Measurements on Pd2Si (P-62m) find a formation enthalpy of -240 kJ/mol (298 K).
Q: What does optB86b-vdW give for Pd2Si (space group Fm-3m)?
A: The formation energy is -0.58 eV/atom.

Task: estimate the r²SCAN result for Hf2N5NbTi2 (space group R-3m) (+2.4% biaxial strain in (0001), no Poisson relaxation).
Answer: N(E) within ~0.2 eV of EF 0.370 states/eV per atom, E_strain 23.19 meV per atom and average in-plane stress (tensile positive) 13.79 GPa